{"compound": "tetragonal Li3NbO4 (trilithium niobate)", "space_group": "#139", "method": "HSE06", "lattice constant a [Å]": 4.088, "c-axis lattice parameter [Å]": 8.525, "density [g cm⁻³]": 4.144, "mean distance to the closest neighbouring atom [Å]": 1.991, "smallest interatomic separation [Å]": 1.895}
{"compound": "ZrRu2Ge2", "space_group": "I4/mmm", "method": "r2SCAN", "C33 [GPa]": 289.0, "C44 [GPa]": 52.23, "VRH Poisson's ratio": 0.344, "polycrystalline longitudinal elastic wave velocity v_l [km/s]": 5.510, "v_t (polycrystal) [km/s]": 2.687, "Debye temperature from elastic constants [K]": 352.2}
{"compound": "LaRhGa", "space_group": "P63/mmc", "system": "neutral Rh vacancy, 24-atom cell, from the pure elements", "method": "PBEsol", "defect formation enthalpy ΔH_f [eV]": 1.80}
{"compound": "trigonal Nb3W2Mo4", "space_group": "#164", "method": "HISS", "remark": "doubtful", "D(E) averaged from about 0.2 eV below to about 0.2 eV above E_F [states/eV per atom]": 0.427}
{"compound": "tetragonal CaSc4Ga5", "space_group": "#123", "system": "(110) face, 7.1 Å thick film", "method": "PBEsol", "vacuum work function [eV]": 3.84}
{"compound": "wurtzite-stannite CZGS", "system": "As replacing S (AsS) (site 1 of 3), sublattice concentration 1/16", "method": "HSE06", "remark": "doubtful: it includes the strain energy of another functional's geometry", "substitution energy [eV]": 1.86}
{"compound": "Pt3Cu2", "space_group": "P4/m", "method": "r2SCAN", "D(E) averaged from about 0.4 eV below to about 0.4 eV above E_F [states/eV per atom]": 0.854}
{"compound": "tetragonal Hf5RuRh4", "space_group": "#123", "system": "(110) face, 4.6 Å thick film", "method": "PBEsol", "remark": "doubtful", "D(E) averaged from about 0.2 eV below to about 0.2 eV above E_F [states/eV per atom]": 0.645}
{"compound": "rhombohedral Mg2Fe3P", "space_group": "#166", "system": "neutral Mg on the Fe site (MgFe), supercell size: 24 atoms", "method": "PBEsol+SOC", "remark": "not the ground state", "D(E) averaged from about 0.4 eV below to about 0.4 eV above E_F [states/eV per atom]": 0.764, "net magnetic moment of the simulation cell (spin only) [μB]": 17.55, "max. atomic spin moment m_s [μB]": 1.827, "largest orbital moment magnitude on any atom [μB]": 0.054}
{"compound": "tetragonal Ag7Cu", "space_group": "#123", "method": "r2SCAN", "E_f [eV per atom]": 0.03}
{"compound": "tetragonal RbCuF3 (rubidium copper trifluoride)", "space_group": "#140", "system": "(100) face, 11.8 Å thick film", "method": "HISS", "remark": "doubtful: it includes the strain energy of another functional's geometry", "specific surface energy [J/m2]": 0.25}
{"compound": "monoclinic Ti2HgCl4", "space_group": "#12", "system": "Br replacing Cl (BrCl) (site 2 of 2), 25% Br-doped", "method": "r²SCAN+D3(BJ)", "lattice constant a [Å]": 18.42, "cell length b [Å]": 3.269, "c-axis lattice parameter [Å]": 5.937, "mean distance between the dopant and its 3 nearest neighbours [Å]": 2.659, "ΔV/V (per-atom volumes) [%]": 4.839}
{"compound": "trigonal ordered Cs0.5Na2.5Bi", "space_group": "#156", "system": "(11-20) face, 8.2 Å thick film", "method": "r2SCAN", "electron affinity [eV]": 2.91}
{"compound": "orthorhombic Zr2TiGeO8", "space_group": "#21", "system": "Nb replacing Ti (NbTi), sublattice concentration 1/4", "method": "PBEsol", "net magnetic moment of the simulation cell (spin only) [μB]": 1, "max. atomic spin moment m_s [μB]": 0.210}
{"compound": "tetragonal ordered In0.1Ga0.1Al0.8N", "space_group": "#83", "method": "r2SCAN", "electron effective mass m* [m_e]": 0.41}
{"compound": "hexagonal TiZnGa", "space_group": "#187", "method": "HSEsol", "D(E) averaged from about 0.2 eV below to about 0.2 eV above E_F [states/eV per atom]": 0.293, "average band velocity magnitude at E_F [10⁵ m/s]": 4.815}